First-principles data

Formula & Case & Theory & Remark & Result \\
\hline
(101) surface of α-cristobalite SiO2 with 4.9 Q³ silanols/nm² & band of the bend of OH bonded to Si (mixed with the Si-O stretch of OH bonded to Si; the 3rd highest in wavenumber of 3 such; 2 modes per cell) at the reacting site after the step O-H* + Si(nPr)(OMe)3 → O-Si(OMe)3* + C3H8, 1.6 nm² cell & rev-vdW-DF2 & not checked against measurements; the product may have lower forms & IR intensity per cell with the field normal to the surface 100 km/mol \\
β-Si3N4(0001) with 6.0 NH2/nm² and 6.0 NH/nm² & band of the C-C stretch of CH3 bonded to C (mixed with the C-C stretch of C bonded to three C and Ru; the lower in wavenumber of 2 such; one mode per cell) at the reacting site after the step Ru(dmbd)(CO)3 → Ru(dmbd)(CO)2* + CO (dmbd = 2,3-dimethylbutadiene), 1.5 nm² cell & rev-vdW-DF2 & not checked against measurements; the product may have lower forms & IR intensity per cell with the field normal to the surface 3.1 km/mol \\
Ru(0001) with hcp-site O at one-quarter-monolayer coverage in a (2×2) arrangement & band of the antisymmetric Hf-N stretch of N bonded to two C and Hf (mixed with the skeletal bend at N bonded to two C and Hf; rock of CH3 bonded to N; one mode per cell) at the reacting site after the step Hf(NMe2)4 → Hf(NMe2)3* + NMe2*, 1.0 nm² cell & r2SCAN+rVV10 & not checked against measurements; the product may have lower forms & IR intensity per cell with the field normal to the surface 3.6 km/mol \\
clean, 2×1-reconstructed (001) face of silicon & band of the umbrella of SnH3 bonded to Ge (one mode per cell) at the reacting site after the step SnH4(g) → SnH3* + H* (at neighbouring atoms of two dimers in one row (bare Ge and bare Ge)), 2.4 nm² cell & rev-vdW-DF2 & not checked against measurements; the product may have lower forms & IR intensity per cell with the field normal to the surface 150 km/mol \\
amorphous InGaZnO4 with a surface OH density of 6.9 nm⁻² & band of the Mo-O stretch of O bonded to Ga and Mo (mixed with the Ga-O stretch of O bonded to Ga and Mo; one mode per cell) at the reacting site after the step O-H* + MoO2Cl2 → O-MoO2Cl* + HCl, 1.2 nm² cell & DFT (PBEsol) & not checked against measurements; one small patch, and a learned potential made the glass; the product may have lower forms; rough, from few k-points & per-cell infrared absorption intensity summed over x and y in the surface plane 330 km/mol \\